Task: estimate the vdW-DF-C09 result for a (100)-oriented slab of RuCoNiAl (thickness ~7 Å, Pt replacing the outermost Al atoms).
Answer: net magnetic moment μ 0.66 Bohr magnetons per atom

Task: estimate the TM result for Fe₅Co (P2/m, no. 10).
Answer: net magnetic moment μ 2.36 Bohr magnetons per atom

Q: What does TASK give for the (001) surface of V2Pd5 (C2/c) (10.4 Å film)?
A: The net magnetic moment μ is 0.66 Bohr magnetons per atom.

Task: estimate the HSE06+D3(BJ) result for VSnPtSe₆ (Cm, no. 8).
Answer: net magnetic moment μ 0.16 Bohr magnetons per atom

Task: estimate the r2SCAN meta-GGA result for a (11-20)-oriented slab of MnCuGa (thickness ~8 Å, Ag replacing the outermost Cu atoms).
Answer: net magnetic moment μ 1.24 Bohr magnetons per atom

Q: What does r2SCAN meta-GGA give for the (11-20) surface plane of NdAlH₆ (R-3m, no. 166) (6.3-Å-thick slab)?
A: The net magnetic moment μ is 0.38 Bohr magnetons per atom.

Q: What does r2SCAN meta-GGA give for Mn₃FeCoPd₂Ni (C2/m, no. 12)?
A: The net magnetic moment μ is 2.30 Bohr magnetons per atom.

Q: What does HSE06 hybrid DFT give for the (110) surface plane of FeRhPdZn (F-43m, no. 216) (4.2-Å-thick slab)?
A: The net magnetic moment μ is 1.05 Bohr magnetons per atom.